Simulation summary

BrI2Zr (Amm2, no. 38) by HSE => atomic volume 44.8 Å³ per atom
Al9Hf8Ni2 (P-6m2, no. 187) by r²SCAN => maximum local magnetic moment 0.31 μ_B, saturation magnetic polarisation Js 0.00 T, magnitude of the spin polarization at the Fermi level 0.0 %, energy advantage of parallel spin alignment over the best alternative arrangement -3 meV per magnetic atom
Ir2K3O9Y (P-3m1, no. 164) by r²SCAN => crystallographic density Dx 6.17 g cm⁻³, energy relative to the most stable decomposition products 39 meV/atom, atomization energy per atom 4.75 eV atom⁻¹
Cs3MnO5Si (Pmc21, no. 26) by r²SCAN+U => calculated Eg (direct) 2.35 eV